Computed values

Compound  Symmetry  System  Functional  Result
Ru3Nb  I4/mmm, #139  (100) facet, 7.7 Å thick layer  LDA  work function 4.73 eV
NbCoP  Pnma  -  r²SCAN+rVV10  calculated band gap 0.00 eV
Al2InPSb2  P3m1, #156  (11-20) facet, 8.5 Å thick layer  LDA  surface energy 0.55 J/m2
Lu2Si2O7  C2/m  Li substituting for Si, 1 in 6  AM05  net spin moment of the cell 3 μB; largest spin moment on one atom 0.648 μB